KRb2Ag3BiSb in No. 160
functional: DFT-PBEsol
elastic constant C13: 11.39 GPa
elastic constant C33: 36.39 GPa
elastic constant C44: 8.50 GPa
Poisson's ratio (Hill average): 0.322
longitudinal speed of sound in a polycrystal: 2.304 km/s
transverse speed of sound in a polycrystal: 1.180 km/s